r2SCAN meta-GGA predicts that C2 Hf1 Zr2 (C2/c) (remark: metallic, and in good metals electrons carry most of the heat) has a B/G ratio of 1.46, a speed of sound (longitudinal) of 6.28 km s⁻¹, a speed of sound (transverse waves) of 3.75 km s⁻¹, a mean sound speed of 4.15 km s⁻¹, a Debye temperature θD of 496 K and a theoretical minimum κL of 1.2 W m⁻¹ K⁻¹.
r2SCAN meta-GGA gives Cd1 O6 Se2 Sr1 (P21/c) a B/G ratio of 2.04, a speed of sound (longitudinal) of 3.51 km s⁻¹, a speed of sound (transverse waves) of 1.91 km s⁻¹, a mean sound speed of 2.13 km s⁻¹, a Debye temperature θD of 250 K and a theoretical minimum κL of 0.63 W m⁻¹ K⁻¹.
r2SCAN meta-GGA predicts that C3 Sn4 Y10 (I4/mmm) (remark: metallic, and in good metals electrons carry most of the heat) has a B/G ratio of 1.46, a speed of sound (longitudinal) of 5.21 km s⁻¹, a speed of sound (transverse waves) of 3.12 km s⁻¹, a mean sound speed of 3.45 km s⁻¹, a Debye temperature θD of 354 K and a theoretical minimum κL of 0.75 W m⁻¹ K⁻¹.
r2SCAN meta-GGA predicts that Sc2GaF9 (P-3m1) has a B/G ratio of 2.21, a speed of sound (longitudinal) of 7.57 km s⁻¹, a speed of sound (transverse waves) of 4.02 km s⁻¹, a mean sound speed of 4.49 km s⁻¹, a Debye temperature θD of 539 K and a theoretical minimum κL of 1.4 W m⁻¹ K⁻¹.
r2SCAN+rVV10 predicts that S2 Ti1 (P63mc) has a B/G ratio of 1.63, a speed of sound (longitudinal) of 4.83 km s⁻¹, a speed of sound (transverse waves) of 2.81 km s⁻¹, a mean sound speed of 3.12 km s⁻¹, a Debye temperature θD of 344 K and a theoretical minimum κL of 0.80 W m⁻¹ K⁻¹. When S2 Ti1 (P-3m1) is measured, the Debye temperature is 234 K (calorimetric, from T^3 term below 7 K, low-temperature heat capacity).
r2SCAN meta-GGA predicts that La2 Pt3 Si4 Zn1 (P-4m2) (remark: metallic, and in good metals electrons carry most of the heat) has a B/G ratio of 2.17, a speed of sound (longitudinal) of 4.88 km s⁻¹, a speed of sound (transverse waves) of 2.60 km s⁻¹, a mean sound speed of 2.91 km s⁻¹, a Debye temperature θD of 329 K and a theoretical minimum κL of 0.81 W m⁻¹ K⁻¹.
r2SCAN meta-GGA gives Ba2 In1 Mg3 (R-3m) (remark: metallic, and in good metals electrons carry most of the heat) a B/G ratio of 1.62, a speed of sound (longitudinal) of 3.51 km s⁻¹, a speed of sound (transverse waves) of 2.04 km s⁻¹, a mean sound speed of 2.26 km s⁻¹, a Debye temperature θD of 211 K and a theoretical minimum κL of 0.41 W m⁻¹ K⁻¹.
r2SCAN+rVV10 predicts that C32H20Co2N2O8 (C2/m) has a B/G ratio of 2.53, a speed of sound (longitudinal) of 4.13 km s⁻¹, a speed of sound (transverse waves) of 2.10 km s⁻¹, a mean sound speed of 2.35 km s⁻¹, a Debye temperature θD of 326 K and a theoretical minimum κL of 1.0 W m⁻¹ K⁻¹.
r2SCAN meta-GGA gives Ge5 Pt6 (P21/m) (remark: metallic, and in good metals electrons carry most of the heat) a B/G ratio of 2.96, a speed of sound (longitudinal) of 4.13 km s⁻¹, a speed of sound (transverse waves) of 1.99 km s⁻¹, a mean sound speed of 2.24 km s⁻¹, a Debye temperature θD of 262 K and a theoretical minimum κL of 0.70 W m⁻¹ K⁻¹.
r2SCAN meta-GGA gives Ir1 Ni2 Pt1 (P4/mmm) (remark: metallic, and in good metals electrons carry most of the heat) a B/G ratio of 2.21, a speed of sound (longitudinal) of 4.99 km s⁻¹, a speed of sound (transverse waves) of 2.65 km s⁻¹, a mean sound speed of 2.97 km s⁻¹, a Debye temperature θD of 378 K and a theoretical minimum κL of 1.0 W m⁻¹ K⁻¹.
r2SCAN meta-GGA predicts that Sc8PtCu2 (C2/m) (remark: metallic, and in good metals electrons carry most of the heat) has a B/G ratio of 2.12, a speed of sound (longitudinal) of 5.06 km s⁻¹, a speed of sound (transverse waves) of 2.72 km s⁻¹, a mean sound speed of 3.04 km s⁻¹, a Debye temperature θD of 331 K and a theoretical minimum κL of 0.78 W m⁻¹ K⁻¹.
r2SCAN meta-GGA predicts that Ni6 Rh1 W1 (I4/mmm) (remark: metallic, and in good metals electrons carry most of the heat) has a B/G ratio of 2.37, a speed of sound (longitudinal) of 5.70 km s⁻¹, a speed of sound (transverse waves) of 2.96 km s⁻¹, a mean sound speed of 3.31 km s⁻¹, a Debye temperature θD of 436 K and a theoretical minimum κL of 1.3 W m⁻¹ K⁻¹.
r2SCAN meta-GGA predicts that As2 Ca1 (P21/m) has a B/G ratio of 1.57, a speed of sound (longitudinal) of 4.55 km s⁻¹, a speed of sound (transverse waves) of 2.67 km s⁻¹, a mean sound speed of 2.96 km s⁻¹, a Debye temperature θD of 310 K and a theoretical minimum κL of 0.68 W m⁻¹ K⁻¹.
r2SCAN meta-GGA gives Ba1 Ca2 Mg9 (R-3m) (remark: metallic, and in good metals electrons carry most of the heat) a B/G ratio of 1.50, a speed of sound (longitudinal) of 5.24 km s⁻¹, a speed of sound (transverse waves) of 3.12 km s⁻¹, a mean sound speed of 3.45 km s⁻¹, a Debye temperature θD of 336 K and a theoretical minimum κL of 0.68 W m⁻¹ K⁻¹.
r2SCAN meta-GGA gives Ga2 Sn2 Sr3 (Immm) (remark: metallic, and in good metals electrons carry most of the heat) a B/G ratio of 1.38, a speed of sound (longitudinal) of 4.00 km s⁻¹, a speed of sound (transverse waves) of 2.43 km s⁻¹, a mean sound speed of 2.69 km s⁻¹, a Debye temperature θD of 255 K and a theoretical minimum κL of 0.50 W m⁻¹ K⁻¹.
r2SCAN meta-GGA predicts that Ca5 Pt2 (C2/c) (remark: metallic, and in good metals electrons carry most of the heat) has a B/G ratio of 2.09, a speed of sound (longitudinal) of 3.61 km s⁻¹, a speed of sound (transverse waves) of 1.95 km s⁻¹, a mean sound speed of 2.18 km s⁻¹, a Debye temperature θD of 211 K and a theoretical minimum κL of 0.44 W m⁻¹ K⁻¹.
r2SCAN+U gives Al1 Cr1 In2 O6 (R3) a B/G ratio of 1.93, a speed of sound (longitudinal) of 7.20 km s⁻¹, a speed of sound (transverse waves) of 3.99 km s⁻¹, a mean sound speed of 4.44 km s⁻¹, a Debye temperature θD of 602 K and a theoretical minimum κL of 1.8 W m⁻¹ K⁻¹.
r2SCAN+rVV10 gives Cl1 Cu1 F10 (P21/c) a B/G ratio of 1.81, a speed of sound (longitudinal) of 2.99 km s⁻¹, a speed of sound (transverse waves) of 1.68 km s⁻¹, a mean sound speed of 1.87 km s⁻¹, a Debye temperature θD of 239 K and a theoretical minimum κL of 0.65 W m⁻¹ K⁻¹.
r2SCAN+U gives Cl9 Rb1 W3 (P-3) a B/G ratio of 1.14, a speed of sound (longitudinal) of 1.99 km s⁻¹, a speed of sound (transverse waves) of 1.27 km s⁻¹, a mean sound speed of 1.39 km s⁻¹, a Debye temperature θD of 140 K and a theoretical minimum κL of 0.29 W m⁻¹ K⁻¹.
r2SCAN+rVV10 predicts that Ag1 Au1 Se3 Te1 (P21/m) has a B/G ratio of 2.05, a speed of sound (longitudinal) of 2.76 km s⁻¹, a speed of sound (transverse waves) of 1.50 km s⁻¹, a mean sound speed of 1.67 km s⁻¹, a Debye temperature θD of 170 K and a theoretical minimum κL of 0.37 W m⁻¹ K⁻¹.
r2SCAN+rVV10 gives Cu1 K2 Se4 V1 (Fddd) a B/G ratio of 2.14, a speed of sound (longitudinal) of 3.16 km s⁻¹, a speed of sound (transverse waves) of 1.70 km s⁻¹, a mean sound speed of 1.89 km s⁻¹, a Debye temperature θD of 189 K and a theoretical minimum κL of 0.41 W m⁻¹ K⁻¹.
r2SCAN+rVV10 predicts that Ag1 Bi1 Sr1 Te3 (P21/m) has a B/G ratio of 2.03, a speed of sound (longitudinal) of 3.01 km s⁻¹, a speed of sound (transverse waves) of 1.64 km s⁻¹, a mean sound speed of 1.83 km s⁻¹, a Debye temperature θD of 171 K and a theoretical minimum κL of 0.34 W m⁻¹ K⁻¹.
r2SCAN meta-GGA gives Ag3 Au2 Mg1 (R32) (remark: metallic, and in good metals electrons carry most of the heat) a B/G ratio of 3.57, a speed of sound (longitudinal) of 3.56 km s⁻¹, a speed of sound (transverse waves) of 1.61 km s⁻¹, a mean sound speed of 1.81 km s⁻¹, a Debye temperature θD of 208 K and a theoretical minimum κL of 0.56 W m⁻¹ K⁻¹.
r2SCAN meta-GGA gives Co1 Ge1 Mn2 (P4/mmm) (remark: metallic, and in good metals electrons carry most of the heat) a B/G ratio of 2.05, a speed of sound (longitudinal) of 5.39 km s⁻¹, a speed of sound (transverse waves) of 2.93 km s⁻¹, a mean sound speed of 3.27 km s⁻¹, a Debye temperature θD of 410 K and a theoretical minimum κL of 1.1 W m⁻¹ K⁻¹.